A surface Mo atom (bonded to 10 Mo, and to Cl and Al of the adsorbate; 0.1 Å above the adsorbate-free surface's top heavy atom) beside reacted AlMe2Cl (split into C2H6Al (on Mo) and Cl (on Mo)) on bare Mo(110) (coverage 0.89 per nm²) was studied in r2SCAN+rVV10 (remark: other products may be lower), where its shortest Mo–Mo bond length equals 2.62 Å, its length of the longest molybdenum–molybdenum bond equals 3.20 Å, its Mo–Cl bond length to the adsorbate equals 2.52 Å and its Mo–Al bond length to the adsorbate equals 2.92 Å.